First-principles data

With r2SCAN meta-GGA, we obtain for polar orthorhombic (Pca21) ZrO₂ with Ce on 6.25% of the cation sites ((001) film with εxx = εyy = -3% in the film plane, one quasirandom Zr₃₀Ce₂O₆₄ supercell, monodomain, index 1 for the long axis, index 3 for the polarization direction relative to fluorite) (remark: not checked against measurements; functionals disagree widely) a piezoelectric stress coefficient e33 of -0.47 C/m2.
With LAK on r2SCAN geometries, we obtain for an O atom (neighbours Ga at 1.91 Å (which has 5 O), Zn at 1.97 Å (4 O), In at 2.17 Å (6 O), Zn at 2.34 Å (5 O); 2.36 Å from the defect) at interstitial H (charge 0; as H on metal; nearest metals Ga at 1.9 Å, Zn at 2.6 Å, Ga at 2.7 Å, Ga at 2.8 Å and In at 2.9 Å) in amorphous indium gallium zinc oxide with an atomic ratio of In:Ga:Zn = 2:1:1 (remark: a learned potential made the glass; this form is never the stable one in HSE06) a l = 0 component of the spin population in the atom's PAW augmentation sphere of 0.004 electrons and a p-orbital spin population in the atom's PAW sphere of 0.157 electrons.
Calculations on electron-impact ion-pair formation from gas-phase La(OH)₂ yielding La(OH)⁺ and OH⁻ with PBE0-D3(BJ)//ωB97X-D3(BJ) (remark: not checked against measurements) yield a thermochemical threshold at 0 K of 8.86 eV.
Calculations on single hydrogen atom at an oxygen vacancy site in amorphous In-Ga-Zn oxide, cation ratio In:Ga:Zn = 1:3:2 (q = 0, d(H–In) = 1.80 Å, d(H–Zn) = 2.13 Å, d_min(H···O) = 2.49 Å) with r2SCAN meta-GGA (remark: a learned potential made the glass) yield a Bader charge of the hydrogen atom of -0.44 e.
Calculations on the TaBr₂ + O channel of gas-phase TaOBr₂ dissociation with r2SCAN-D4//ωB97X-D3(BJ) (remark: not checked against measurements; a ground state's spin is unsure) yield a bond dissociation energy (BDE) at 0 K of 8.26 eV.
With ωB97X-D3(BJ), we obtain for gaseous B(NMe2)2⁺ (singlet, cation of: bis(dimethylamido)boron) a B(center)–N(ligand) distance of 1.331 Å and an angle between two B–N bonds of 180 deg.
Calculations on the Au–Au pair (neutral atoms, isolated) (lowest-lying electronic state obtained) with scalar-relativistic r2SCAN yield a highest occupied one-electron energy level at an internuclear separation of 1.6 Å of -5.16 eV, a highest occupied one-electron energy level at an internuclear separation of 1.8 Å of -5.48 eV, a highest occupied one-electron energy level at an internuclear separation of 2 Å of -5.78 eV, a highest occupied one-electron energy level at an internuclear separation of 2.2 Å of -6.08 eV and a highest occupied one-electron energy level at an internuclear separation of 2.4 Å of -6.32 eV.
With r2SCAN+rVV10//rev-vdW-DF2, we obtain for RhF(ads) → Rh(ads) + F(ads) on B-covered Rh(111) (23.8 B atoms/nm²) (1.01 nm² of surface per periodic cell) (remark: the same calculation in rev-vdW-DF2 missed its lab check on clean surfaces' barriers; the surface itself rearranges; a bond is so stretched that an adsorbate may be little more than its pieces; the layer rearranges into a lower form than its reference; the layer has a lower arrangement that the search missed; the saddle has no imaginary mode on a rigid slab; counts from the reactant's rearranged layer; the slab's lower magnetic state isn't used) a reaction barrier measured from the adsorbed reactant of 0.19 eV.
With r2SCAN-D4//ωB97X-D3(BJ), we obtain for gaseous Ni(CO)2(SMe2) (name: dicarbonyl(dimethyl sulfide)nickel) (remark: not checked against measurements; the double hybrid and the other functionals disagree) a vertical IP of 7.71 eV and an adiabatic ionisation energy of 7.40 eV.
With r2SCAN + defect scattering theory, we obtain for Clᵢ in trimolybdenum silicide (space group Pm-3n, no. 223) (remark: not checked against measurements; a host atom left its site as it relaxed) a dρ_0/dc (c → 0) of 25.1 μΩ cm per at.%.
Calculations on AlHI adsorbed on RhAl(110) exposing both Al and Rh atoms with RPBE//rev-vdW-DF2 (remark: the same calculation in rev-vdW-DF2 missed its lab check; a bond is so stretched that an adsorbate may be little more than its pieces) yield a reaction energy for formation from Al(s) and HI(g) of -2.53 eV.
With HSE06 on r2SCAN geometries, we obtain for an O atom (bonded to 2 In and 2 Ga; 3.68 Å from the defect) at an O vacancy holding two H (charge +2; as one H on metal and a hydroxyl; the missing O was bonded to 3 In and 1 Ga; nearest metals In at 2.1 Å, Ga at 2.1 Å, In at 2.4 Å, In at 2.6 Å and In at 3.3 Å) in non-crystalline In-Ga oxide of metal composition In:Ga = 2:1 (remark: such values missed their lab check; a learned potential made the glass) a ¹⁷O quadrupole coupling constant (C_Q) of 3.38 MHz.